Computed values

Q: What does HSE06 at r2SCAN's lattice give for N on O's site next to S on O's site in wurtzite ZnO [P63mc] (charge -1, C1 symmetry)?
A: The mean separation of the defect's nitrogen atom from 4 neighbouring zinc atoms is 1.903 Å.